rev-vdW-DF2 predicts that a 2D sheet of CaSnF2I2 [P4mm] (layer number N = 1) (remark: doubtful) has an electron affinity χ of 3.86 eV.
GGA-PBEsol gives an ordered PbS0.6Se0.4(11-20) slab [R-3m] (8.5 Å thick) an electron affinity χ of 3.50 eV.
r2SCAN meta-GGA predicts that a CuPt-ordered In0.5Ga0.5As(11-20) slab (6.2 Å thick) has an electron affinity χ of 4.63 eV.
r2SCAN meta-GGA predicts that a SnGeSi(100) slab [Imm2] (hydrogen-terminated film, 4.1 Å thick) has an electron affinity χ of 2.97 eV.
HSE06@PBE gives a HT-clinoenstatite magnesium metasilicate(001) slab (7.4 Å thick) an electron affinity χ of 2.30 eV.
GGA-PBEsol predicts that a Mg3HgSTe3(11-20) slab [P3m1] (8.9 Å thick) has an electron affinity χ of 3.79 eV.
PBE+D3(BJ) gives a 2D sheet of SbInSeTe2 [R3m] (layer number N = 1) (remark: doubtful) an electron affinity χ of 4.27 eV.
r2SCAN meta-GGA gives a KSbS2(001) slab [C2/c] (11.7 Å thick) an electron affinity χ of 3.23 eV.
r²SCAN+D4+SOC gives a (11-20)-oriented slab of zinc selenide (t ≈ 8 Å, outermost Se atoms replaced with Te) an electron affinity χ of 3.20 eV.
Measurements on TiO2 (phase not stated) find an electron affinity of 3.9 eV. r2SCAN meta-GGA gives the (001) surface of TiO2 [Pnma] (18.1 Å film) an electron affinity χ of 3.82 eV.
optB86b-vdW predicts that a Cd2MgS3(11-20) slab [P3m1] (4.1 Å thick) has an electron affinity χ of 3.84 eV.
revPBE gives a 2D sheet of tetragonal lead(II) oxide (layer number N = 1) an electron affinity χ of 1.84 eV.
In experiments on ZrO2 (phase not stated), the electron affinity is 2.07 eV. r²SCAN+rVV10 gives the (100) surface of ZrO2 [P42/nmc] (9.1 Å film) an electron affinity χ of 1.98 eV.
HSE06@PBE predicts that a perovskite sodium antimonate(100) slab [Pnma] (5.5 Å thick) has an electron affinity χ of 4.45 eV.
r²SCAN+D4 gives a sheet of In4Ga2Se5S [Cm] (2 layers) (remark: doubtful) an electron affinity χ of 4.29 eV.
HSE06@PBE predicts that the (11-20) surface of ZnSiN2 [P3m1] (7.6 Å film) has an electron affinity χ of 3.67 eV.
GGA-PBE predicts that a SnGeSb2Te5(010) slab [Cm] (6.1 Å thick) has an electron affinity χ of 3.79 eV.
Measurements on In2O3 (Ia-3) find an electron affinity of 4.5 eV. GGA-PBEsol gives a corundum-type indium oxide(0001) slab (9.7 Å thick) an electron affinity χ of 5.11 eV.
GGA-PBEsol predicts that an Al3PAsSb(010) slab [Cm] (4.1 Å thick) has an electron affinity χ of 3.82 eV.
HSE06 hybrid DFT gives a 2D sheet of MoSTe [R3m] (2L) (remark: doubtful) an electron affinity χ of 6.00 eV.
optB88-vdW predicts that a sheet of Bi2Br3Cl3 (remark: doubtful) has an electron affinity χ of 4.55 eV.
PBE0@PBE predicts that a (10-10) film of GaN (about 8 Å thick, with Al for the outermost Ga) has an electron affinity χ of 2.97 eV.
HSE06@PBE predicts that the (010) surface of SnGeO4 [Cmmm] (13.3 Å film) has an electron affinity χ of 6.52 eV.
rSCAN gives an ordered Si0.5Ge0.5(100) slab [Iba2] (hydrogen-terminated film, 6.8 Å thick) an electron affinity χ of 3.65 eV.